Computed values

DFT-PBEsol run on gallium-doped wurtzite Al0.67Sc0.33N (16.7% of cation sites), (0001) thin film under +3% biaxial strain, one quasirandom Al24Sc16Ga8N48 supercell (remark: not checked against measurements) finished: lattice constant a = 3.372 angstrom, c = 4.813 angstrom
LAK on r2SCAN geometries run on InGaZnO4 in a low-density amorphous state at 4.75 g/cm³, O atom (bonded to 1 Ga and 2 Zn; 3.45 Å from the defect) at interstitial H (charge +1; as a hydroxyl; nearest metals Zn at 2.4 Å, Zn at 2.4 Å, Ga at 2.7 Å, In at 2.9 Å and Zn at 3.4 Å) (remark: such values missed their lab check; a learned potential made the glass) finished: ¹⁷O QCC (C_Q) = 4.48 MHz
transition-state theory on optB88-vdW//r2SCAN+rVV10 run on amorphous SiO2 with 4.1 OH/nm², RuO4 adsorbed on a full inhibitor layer of trimethoxy(phenyl)silane (bound by SiPh(OMe)3 + H* → SiC8H11O2* + CH4O; 2.1 per nm²), 1.45 nm² of surface per supercell (remark: not checked against measurements; one patch of a glass that a learned potential made; the slab has a lower form; with estimated vibrations) finished: Arrhenius E_des for intact molecular desorption at 250 °C = 0.48 eV, log10 k_des (k_des in s⁻¹) for desorption of the intact molecule at 150 °C = 9.7, log10 k_des (k_des in s⁻¹) for desorption of the intact molecule at 250 °C = 10.8, log10 k_des (k_des in s⁻¹) for desorption of the intact molecule at 350 °C = 11.5
B2GP-PLYP-D3(BJ)//ωB97X-D3(BJ) run on reaction TaFCl3(g) + e⁻ → TaFCl2(g) + Cl⁻(g) (remark: not checked against measurements; a ground state's spin is unsure) finished: minimum energy thermochemically required for the reaction at 0 K = 0.80 eV
PBE0-D3(BJ) run on gas-phase reaction MoCp(CO)2(NO) → MoCp(CO)(NO) + CO (remark: the same calculation in ωB97M-V missed its lab check; a ground state's spin is unsure) finished: enthalpy change for the reaction at 298 K = 229.5 kJ mol⁻¹, entropy change of the reaction at 298 K and 1 bar = 158 J/(mol K)
DFT-PBEsol run on monoclinic (P21/c) Hf0.5Zr0.5O2 with Gd on 6.25% and Sc on 6.25% of cation sites and compensating vacancies on 3.12% of O sites, σ = 0, single SQS configuration, Hf14Zr14Gd2Sc2O62 (remark: not checked against measurements; the polar phase is strongly distorted) finished: energy relative to the polar orthorhombic Pca2_1 phase = -32.9 meV per formula unit
DFT-r2SCAN run on Ta in fcc Rh at the Σ = 11 symmetric tilt boundary, GB plane (113), rotation axis [1-10], solute coverage of one atom per 0.84 nm² (remark: only its sign was checked against measurements) finished: Rice-Wang strengthening energy per solute atom (positive = strengthening, negative = embrittling), solute in its most stable site on either fracture surface = -0.05 eV, W_sep(segregated) − W_sep(clean), solute at the lowest-energy site on either fracture surface = -0.01 J/m^2
scalar-relativistic MP2 run on isolated neutral Mn–Fe diatomic system, most stable electronic state found, E = 0 for the dissociated atoms (remark: not checked against measurements; less sure, as one determinant describes the pair poorly; far from CCSD(T), as second order isn't enough) finished: interaction energy ΔE_int at 1.3 Å = 3.120 eV, interaction energy ΔE_int at 1.4 Å = -1.028 eV, interaction energy ΔE_int at 1.5 Å = -6.642 eV, interaction energy ΔE_int at 1.6 Å = 1.979 eV
transition-state theory on rev-vdW-DF2//r2SCAN+rVV10 run on W (110), bare, reaction HfCl4 → HfCl3* + Cl* at a full inhibitor layer of 1-hexene (bound by BuCHCH2 → C6H11* + ½ H2; 3.4 per nm²), less one molecule per cell,, 10 Pa gas pressure, 1.48 nm² cell (remark: not checked against measurements; from a constrained structure, not a true saddle; the inhibitors move aside, over an unknown barrier; the top may be a constrained point on the way into the layer; with estimated vibrations) finished: Arrhenius activation energy of the reaction from the adsorbed state at 250 °C = 0.21 eV, log10 k_fwd (k_fwd in s⁻¹, adsorbed reactant) at 250 °C = 10.1, log10 of the back-reaction rate constant in s⁻¹ at 250 °C = 3.8, log10 of the site-normalised forward rate (s⁻¹) at 250 °C, reverse step neglected = 2.0
ωB97M-V/C-PCM//B3LYP-D4 with no outer waters run on the aqueous equilibrium [Si(OH)4] + C2H2O4 ⇌ [Si(C2HO4)(OH)3(H2O)], ligand, in any protonation state: oxalate (remark: not checked against measurements, and ωB97M-V/SMD's mean absolute error on binding constants is 8.1 log units) finished: common logarithm of the reaction equilibrium constant at 25 °C = -7.8
HISS run on interstitial O in amorphous In-Zn oxide (In:Zn = 1:3), at a site where it rests at charge 0 as a peroxide ion, with O bonded to Zn at 2.06 Å, Zn at 2.06 Å, In at 2.40 Å, and O bonded to Zn at 1.96 Å, Zn at 2.16 Å, Zn at 2.24 Å, Fermi level at the conduction band minimum, against ½O2 (remark: a learned potential made the glass; not checked against measurements, and a related check on crystals missed; one site in one model) finished: E_form, charge state 0 = 0.61 eV
rev-vdW-DF2 run on Magnéli phase Ti6O11 (P-1) (remark: not checked against measurements; has imaginary modes; its phonons are doubtful; open d shells are described poorly without a U) finished: ΔH_f(298 K) from Ti(s) and O2(g, 1 bar), harmonic approximation = -3.172 eV per atom